DFT results

Compound  System  Theory  Remark  C_Q(¹⁷O) [MHz]
low-density amorphous structure of InGaZnO₄ at 5.53 grams per cubic centimetre  O atom (bonded to 2 In and 1 Zn at 1.94 to 2.07 Å), non-defective cell, melt-quench realization 2  LAK on r²SCAN geometries  such values missed their lab check; a learned potential made the glass  4.97